DFT results

Crystal; Case; Theory; Remark; Result
hydroxylated anatase TiO2(001) at a terminal OH coverage of 4.7 nm⁻²; "Si atom (in SiH3; bonded to 3 H, and to O of the surface) of the adsorbed product of the step O-H* + SiH3(NiPr2) → O-SiH3* + HNiPr2, coverage = 0.78/nm2"; PBEsol ΔSCF on r2SCAN+rVV10 geometries; "its lab check passed, but had no case like this; the real surface's full reconstruction is left out; the product may have lower forms"; core-level Si 2p3/2 binding energy (from the vacuum level of the adsorbate-free surface, calibrated to one measured line) 106.59 eV
bare (0001) β-Si3N4; "surface Si atom (bonded to 3 N, and to O of the adsorbate; 0.2 Å below the adsorbate-free surface's top heavy atom) beside reacted iPrOH (split into C3H7O (on Si) and H (on N)), coverage = 0.67/nm2"; r2SCAN ΔSCF on r2SCAN+rVV10 geometries; "its lab check passed, but had no case like this; the surface is metastable, as it has a lower form; other products may be lower"; "core-level Si 2p3/2 binding energy (from the vacuum level of the adsorbate-free surface, calibrated to one measured line) 107.25 eV; core-level Si 2p3/2 binding-energy shift (relative to the substrate's own line) 0.44 eV; initial-state part of the Si 2p3/2 shift (relative to the substrate's own line) 0.18 eV; final-state (screening) part of the Si 2p3/2 shift (relative to the substrate's own line) 0.26 eV"
Si0.5Ge0.5(100)-p(2×2) (clean, asymmetric-dimer model); "surface Si atom (bonded to Si and 2 Ge, and to O of the adsorbate; 0.6 Å below the adsorbate-free surface's top heavy atom) beside intact adsorbed O2, coverage = 0.82/nm2"; r2SCAN ΔSCF on r2SCAN+rVV10 geometries; "one random arrangement of the alloy; at best metastable, as a reacted form is lower"; "core-level Si 2p3/2 binding energy (from the vacuum level of the adsorbate-free surface, calibrated to one measured line) 104.55 eV; core-level Si 2p3/2 binding-energy shift (relative to the substrate's own line) 0.34 eV; initial-state part of the Si 2p3/2 shift (relative to the substrate's own line) 0.12 eV; final-state (screening) part of the Si 2p3/2 shift (relative to the substrate's own line) 0.22 eV"
p(2×2) asymmetric-dimer reconstruction of clean Ge(100); Si atom (bonded to O and 3 C) of intact adsorbed SiMe3(OMe), coverage = 0.78/nm2; r2SCAN ΔSCF on r2SCAN+rVV10 geometries; its lab check passed, but had no case like this; core-level Si 2p3/2 binding energy (from the vacuum level of the adsorbate-free surface, calibrated to one measured line) 106.53 eV